compound & symmetry & case & method & zinc-67 nuclear quadrupole coupling constant (NQCC) [MHz] & ∫(ρ↑ − ρ↓) dV over the atom's Voronoi cell [electrons] \\
\hline
wurtzite ZnO & No. 186 & Pt replacing Zn (Pt_Zn), charge +1, spin 1/2, about Cs symmetry, nucleus: Zn with 4 O at 1.96 to 1.97 Å, 3.51 Å from the atom with the most spin, mean of 2 alike & PBEsol on HSE06 geometries & 3.70 & 0.011 \\